Simulation summary

## SbTe₅ [P2/m], Sn substitutional on Sb, 1 in 4
DFT-HSE06 results
substitution energy E_sub: -0.31 eV

## BaInP(100) [P4/nmm], 11.3 Å film
GAM results
N(E) within ~0.2 eV of EF: 0.349 states/eV per atom

## ordered Mg₀.₅Cd₀.₅Se [P4̄m2], Sb substitutional on Se, 1 in 16
DD-r²SCANH results
remark: doubtful
calculated maximum gap around the Fermi energy: 1.365 eV

## Zn₆InGa₈ [R3̄]
DFT-PBEsol results
remark: without LO-TO splitting
highest phonon wavenumber at q = 0 (without LO–TO splitting): 201 cm-1

## ScCu₄P₂ [P4₂/mnm], neutral missing Sc atom, 28-atom cell
DFT-PBEsol results
N(E) within ~0.4 eV of EF: 0.269 states/eV per atom

## calcium metagermanate wollastonite, Au substitutional on Ge (site 2 of 3), 1 in 6
BEEF-vdW results
calculated maximum gap around the Fermi energy: 1.746 eV
calculated energy separation between the highest filled and lowest empty states: 0.428 eV

## Zr₅Ru₆Al [C2/m], Hf substitutional on Zr (site 3 of 3), 1 in 10
vdW-DF3-opt2 results
remark: doubtful: it includes the strain energy of another functional's geometry
substitution energy E_sub: -0.30 eV

## PoSe₃(001) [Im3̄m], 8.8 Å film
HSE12s results
work function φ: 4.53 eV